Calculations on substitutional P on the C site (P_C) in VMoC (Pca2₁) (site fraction 1/8) with DFT-r2SCAN yield an electronic density of states near the Fermi level (within about 0.4 eV) of 0.587 states/eV per atom. With r2SCAN+D3(BJ)+SOC, we obtain for Sr₃LaPt₈ (Cm) an electronic density of states near the Fermi level (within about 0.4 eV) of 0.567 states/eV per atom. With DFT-HSE06, we obtain for InSb-IV (Cmcm) an electronic density of states near the Fermi level (within about 0.4 eV) of 0.292 states/eV per atom. With TM, we obtain for a neutral Sn self-interstitial (Snᵢ) in Sr₂Pd₃InSn₄ (P-4m2) (supercell of 30 atoms) an electronic density of states near the Fermi level (within about 0.4 eV) of 0.367 states/eV per atom. Calculations on Ti₃IrO (Cmcm) with r2SCAN+rVV10 yield an electronic density of states near the Fermi level (within about 0.4 eV) of 0.625 states/eV per atom. With BEEF-vdW, we obtain for substitutional Fe on the Cu site (Fe_Cu) (next to 3 Ag and 9 Cu) in Ag₃Cu₂ (R-3m) (site fraction 1/16) an electronic density of states near the Fermi level (within about 0.4 eV) of 0.335 states/eV per atom, a spin polarization near EF of -16.26 %, a net spin magnetisation per cell of 2.626 μB and a largest atomic spin magnetic moment of 2.816 μB. Calculations on Al substituting for Ni in NiCo2O4 (I41/amd) (1 in 4) with DFT-PBEsol yield an electronic density of states near the Fermi level (within about 0.4 eV) of 0.531 states/eV per atom, a spin polarization near EF of -53.16 %, a net spin magnetisation per cell of 5 μB and a largest atomic spin magnetic moment of 1.203 μB. With HISS, we obtain for neutral Ta on the Se site (Ta_Se) (next to 1 Sn and 2 Ta) in HfTa₂SnSe₈ (P2/m) (supercell of 36 atoms) an electronic density of states near the Fermi level (within about 0.4 eV) of 0.164 states/eV per atom. Calculations on a neutral Cr vacancy defect (Vac_Cr) in HfMoCr₄ (F-43m) (supercell of 24 atoms) with DFT-PBEsol yield an electronic density of states near the Fermi level (within about 0.4 eV) of 0.966 states/eV per atom. Calculations on Na substituting for Nb in Nb3Te4 (P63/m) (1 in 18) with DFT-PBEsol yield an electronic density of states near the Fermi level (within about 0.4 eV) of 0.433 states/eV per atom. Calculations on neutral Ta on the Si site (Ta_Si) in TaWSi (Pnma) (supercell of 24 atoms) with DFT-PBEsol yield an electronic density of states near the Fermi level (within about 0.4 eV) of 0.564 states/eV per atom. Calculations on a neutral Ta vacancy defect (Vac_Ta) in TaMo₂ (I4/mmm) (supercell of 27 atoms) with DFT-PBEsol yield an electronic density of states near the Fermi level (within about 0.4 eV) of 0.654 states/eV per atom. Calculations on a neutral Zr vacancy (site 2 of 2) in Zr6GaAl (P-6m2) (24-atom cell) with DFT-HSE06 yield an electronic density of states near the Fermi level (within about 0.4 eV) of 0.674 states/eV per atom. With DFT-PBEsol, we obtain for YPo (Fm-3m) an electronic density of states near the Fermi level (within about 0.4 eV) of 0.628 states/eV per atom and a highest zone-center phonon frequency of the computed cell of 153.3 1/cm. Calculations on La₂Pt₂Pd₄B (I4/mmm) with DFT-PBEsol yield an electronic density of states near the Fermi level (within about 0.4 eV) of 0.350 states/eV per atom. With PBEsol+SOC, we obtain for TiTaMoRu (F-43m) an electronic density of states near the Fermi level (within about 0.4 eV) of 0.657 states/eV per atom. Calculations on Hf₄TiW (Amm2) with WC yield an electronic density of states near the Fermi level (within about 0.4 eV) of 1.317 states/eV per atom and a mixing energy relative to Ti₅W and Hf₅W in the Cmmm structure of 31.77 meV atom⁻¹. Calculations on a neutral Zn vacancy (7-fold site) in Ba2Zn6Sn3 (P31m) (33-atom cell) with HSE12 (remark: doubtful: the average over energy may be far from the value at the Fermi level itself, and can even change the other way) yield an electronic density of states near the Fermi level (within about 0.4 eV) of 0.227 states/eV per atom. With HISS, we obtain for Y₆BiSe₅ (C2/m) an electronic density of states near the Fermi level (within about 0.4 eV) of 0.375 states/eV per atom. With DFT-r2SCAN, we obtain for La3Zn8GaIn3 (P-1) (middle pair) an electronic density of states near the Fermi level (within about 0.4 eV) of 0.388 states/eV per atom and an energy change ΔE on forming the pair from isolated defects of 0.041 eV. Calculations on WPt2Si3 (Pmc21) with DFT-PBEsol yield an electronic density of states near the Fermi level (within about 0.4 eV) of 0.210 states/eV per atom. With HISS, we obtain for Pt₉Sn₂Bi (P4/mmm) an electronic density of states near the Fermi level (within about 0.4 eV) of 0.286 states/eV per atom. Calculations on Mn substituting for Cu in BaMgCu2 (P63/mmc) (1 in 16) with DFT-r2SCAN yield an electronic density of states near the Fermi level (within about 0.4 eV) of 0.520 states/eV per atom, a spin polarization near EF of -7.54 % and a largest atomic spin magnetic moment of 4.283 μB. With DFT-r2SCAN, we obtain for substitutional In on the Ge site (In_Ge) (site 6 of 8) in Sn₅Ge₈Si (Imm2) (site fraction 1/16) an electronic density of states near the Fermi level (within about 0.4 eV) of 0.111 states/eV per atom.